Computed values

r²SCAN+rVV10 run on Pb adatom on free-standing 1H-WSe2 monolayer with a WSe_3 vacancy cut from the upper face, one W removed with three of its Se neighbours (remark: this method missed its lab check) finished: E_sheet + E_free atom − E_sheet+atom at the most stable site = 3.02 eV, saddle-point energy for permeation relative to the free atom = -1.75 eV, most favourable site energy per Pb atom relative to bulk Pb = 0.08 eV, relative energy of the pass-through transition state (zero: Pb atom in its bulk) = 1.35 eV, energy at the most stable site relative to an adatom on the pristine sheet = -2.10 eV, ΔETS for passing through the sheet (ref. adatom on pristine sheet) = -0.83 eV
PBEsol on rescaled r²SCAN geometries run on Rh (Fm-3m), interstitial-substitutional C-F pair, with F replacing Rh and displaced from the ideal lattice site,, 108-site supercell, 3.75 Å apart, sharing no host neighbours, C beside 6 Rh, F beside 3 Rh (remark: not checked against measurements; may include binding to the vacancy beside F) finished: pair binding energy (positive when binding is favorable) = 0.287 eV
RPBE on rescaled r²SCAN geometries run on AlRu (Pm-3m), pair of hydrogen and oxygen interstitials, CsCl type structure, 108-site supercell, 2.99 Å apart, sharing no host neighbours, H beside 2 Ru and 2 Al, O beside 2 Al and 2 Ru (remark: not checked against measurements) finished: pair binding energy (positive when binding is favorable) = -0.020 eV
rev-vdW-DF2 on r²SCAN+rVV10 geometries run on one Zr atom on free-standing pristine monolayer 1T-HfSe2 (remark: the same calculation in r2SCAN+rVV10 missed its lab check; may not be converged) finished: E_sheet + E_free atom − E_sheet+atom at the most stable site = 5.13 eV, saddle-point energy for permeation relative to the free atom = -3.33 eV
RPBE on rescaled r²SCAN geometries run on NiSi (Pnma), pair of substitutional Ge on the Si site and off-centre substitutional C on the Ni site, MnP type structure, 96-site supercell, 3.41 Å apart, on lattice sites 3.93 Å apart, sharing 1 host neighbour, C beside 4 Si and 1 Ni (remark: not checked against measurements; may include binding to the vacancy beside C) finished: pair binding energy (positive when binding is favorable) = 0.026 eV
RPBE-D3(0) on r²SCAN+rVV10 geometries run on one S atom on free-standing monolayer h-BN with a six-atom hole (one ring) whose 6 rim atoms each carry one H (remark: barely checked against measurements; a lower state that displaces an atom of the sheet isn't counted) finished: atomic binding energy at the strongest binding site (free-atom reference, exothermic positive) = 1.16 eV, energy relative to an adatom on the pristine sheet, at its deepest site = -0.44 eV
HSE06-D3(BJ) on r²SCAN+rVV10 geometries run on one C atom on suspended monolayer hexagonal BN with a tetravacancy of one B and its three bonded neighbours (remark: barely checked against measurements) finished: atomic binding energy at the strongest binding site (free-atom reference, exothermic positive) = 6.12 eV, energy relative to an adatom on the pristine sheet, at its deepest site = -5.12 eV
RPBE on rescaled r²SCAN geometries run on Ru (P63/mmc), Si-Cl pair (Si on Ru's site and Cl off-centre on a vacant Ru site), 96-site supercell, 3.61 Å apart, on lattice sites 3.79 Å apart, sharing 2 host neighbours, Cl beside 3 Ru (remark: the same calculation in r2SCAN missed its lab check on indium's pairs in Cu and Ag; may include binding to the vacancy beside Cl; the interaction reaches far, so further shells and periodic images may matter) finished: pair binding energy (positive when binding is favorable) = -0.077 eV